First-principles data

Within PBEsol+DMFT, YScRh₂Te₂ in P4̄m2 is found to have a calculated band gap of 0.43 eV.
Within LC-ωPBE, SrCd₂Br₆ in C2/m is found to have a calculated band gap of 8.67 eV.
Within OFR2, HfWMn4 in F-43m (+3% uniaxial strain along [111]) is found to have a calculated band gap of 0.00 eV.
Sn₄Si₃ in R3m (biaxially strained by +1% in the (0001) plane) was studied in GGA-PBEsol, where its calculated band gap equals 0.00 eV.
CaY₂TiP₄ in P2/m was studied in HSE06, where its calculated band gap equals 0.00 eV.
COTe in R3m (-1% uniaxial deformation along [112̄0]) was studied in SCAN0, where its calculated band gap equals 4.82 eV.
TaTi₂S₂Se₄ in Cm (biaxially strained by -1.5% in the (001) plane) was studied in rVV10, where its calculated band gap equals 0.00 eV.
Within GGA-PBEsol, AlB4N5 in I-4 is found to have a calculated band gap of 3.81 eV.
Within HSE06+D3(BJ), ordered Hf₀.₇₅Zr₀.₂₅Se₀.₇₅Te₁.₂₅ in P3m1 (at a pressure of 3 GPa) is found to have a calculated band gap of 0.00 eV.
TiNi4S4 in I-42m was studied in MS1, where its calculated band gap equals 0.00 eV.
Within HSE06, SrCaSnO₄ in Cmcm is found to have a calculated band gap of 4.52 eV.
NaFeP in P4/nmm (at 3 GPa) was studied in r2SCAN-L, where its calculated band gap equals 0.00 eV.
Within SOGGA, Y₄CuAuZn₂ in Pmm2 is found to have a calculated band gap of 0.00 eV.
Within DD-PBE0, B8 barium monoxide (biaxially strained by -2% in the (101̄0) plane) is found to have a calculated band gap of 4.23 eV. Measurements on unstrained BaO (cubic, Fm-3m) find a band gap of 3.8 eV (300 K).
Within OFR2, NiPt₃Te₄ in Fmmm is found to have a calculated band gap of 0.00 eV.
Within PBEsol+SOC, elemental antimony in Im3̄m (at a pressure of 4 GPa) is found to have a calculated band gap of 0.00 eV. Experimentally, Sb (amorphous) at ambient pressure has a band gap of 0.1 eV.
Within HSE06, ordered WMo₂Al₀.₅Ga₀.₅ in P1 is found to have a calculated band gap of 0.00 eV.
Within HSE06, CaPdAgSn₂ in I4̄m2 is found to have a calculated band gap of 0.00 eV.
Within MN12-SX, Cs₂InCl₅ in P4/mmm (-0.5% uniaxial deformation along [100]) is found to have a calculated band gap of 3.80 eV.
C₆H₆IP in P2₁/m (at a pressure of 2 GPa) was studied in RS-DDH, where its calculated band gap equals 4.04 eV.
Nb₅WCo₄ in P4/mmm was studied in HSE06, where its calculated band gap equals 0.00 eV.
Within OFR2, ordered VPtSe₂.₅Te₁.₅ in P3m1 is found to have a calculated band gap of 0.00 eV.
K₂TeI₂Br₂ in P4₂/mnm was studied in HSE06, where its calculated band gap equals 2.53 eV.
TaRh3Co3Al in Amm2 (+2.25% shear strain between [001] and [010]) was studied in TM, where its calculated band gap equals 0.00 eV.
Ga₂B₂As₃Sb in P3m1 (biaxially strained by +2% in the (101̄0) plane) was studied in HSE06, where its calculated band gap equals 0.00 eV.
Cu5Co7 in P3m1 (on the lattice of Rh5Co7) was studied in HSE06, where its calculated band gap equals 0.00 eV.
tin tetrafluoride in I4̄3m was studied in M06-2X, where its calculated band gap equals 9.35 eV.
Within HSE06, Ca₂Co₂Cu in Immm (uud spin arrangement) is found to have a calculated band gap of 0.00 eV.
Within PBEsol+DMFT, orthorhombic nickel monogermanide (shear strain of +3.6% between the [100] and [001] directions) is found to have a calculated band gap of 0.00 eV.
TiNi₆As in P4/mmm was studied in r²SCAN, where its calculated band gap equals 0.00 eV.
Within rMS-RPBEl, FePt₂Ni in P4/mmm (biaxially strained by +0.75% in the (001) plane) is found to have a calculated band gap of 0.00 eV.
Fe₇Si in I4/mmm was studied in HSE03, where its calculated band gap equals 0.00 eV.